Calculated properties

According to r²SCAN+rVV10//rev-vdW-DF2, (CH<sub>3</sub>)<sub>3</sub>CNH<sub>2</sub>* → CH<sub>3</sub>C(CH<sub>2</sub>)(CH<sub>3</sub>)NH<sub>2</sub>* + H* on Mo(110) (remark: the same calculation in rev-vdW-DF2 missed its lab check) has an intrinsic activation energy of the surface step, from the adsorbed reactant of 0.66 eV and a transition-state energy relative to the gas-phase reactant of -0.83 eV. At the optB88-vdW//rev-vdW-DF2 level, the reaction cyclo[C(CH2CH3)CH2CH2CHCHCH]* → cyclo[C(CH2CH3)CH2CHCHCHCH]* + H* on Ru(10-15) (remark: the same calculation in rev-vdW-DF2 missed its lab check) shows an intrinsic activation energy of the surface step, from the adsorbed reactant of 0.32 eV and a transition-state energy relative to the gas-phase reactant of -2.77 eV.